First-principles data

Compound & Symmetry & System & Functional & Result \\
\hline
Y6C3S2 & C2/m & (001) surface, ending in half a plane of S over 3 Y & r²SCAN & outer atoms move out from slab middle (S) -0.14 Å \\
Ta3Si2(201) & P4/mbm, #127 & terminated by Si over Ta & r²SCAN & outer atoms move out from slab middle (Si) 0.11 Å \\
Ag6SiO8S(101) & I41/amd, #141 & terminated by half a layer of Ag2O2 over 2 O & r²SCAN & outer atoms move out from slab middle (Ag) -0.68 Å; outer atoms move out from slab middle (O) 0.20 Å \\
NbS2F2(10-2) & P-1, #2 & terminated by half a layer of S over half a layer of S and F & r2SCAN+rVV10 & outer atoms move out from slab middle (S) -0.06 Å \\
CaH2P2O7(112) & C2/c, #15 & terminated by H over O, O, O and H & r²SCAN & outer atoms move out from slab middle (H) -0.32 Å \\
Pt3Ni(101) & I4/mmm, #139 & terminated by half a layer of Ni over Pt & r²SCAN & outer atoms move out from slab middle (Ni) -0.30 Å \\
VCaO3(001) & P-1, #2 & terminated by Ca over 3 O & r2SCAN+U & outer atoms move out from slab middle (Ca) -0.42 Å \\
Ga3PdSr(110) & Cmcm, #63 & terminated by Pd over Sr & r²SCAN & outer atoms move out from slab middle (Pd) -0.48 Å \\